Calculated properties

[DFT (PBEsol)] AgTlSe in Pnma, -2.4% equibiaxial strain in (010): E_strained − E_unstrained = 4.512 meV per atom, average in-plane stress (tensile positive) = -1.313 GPa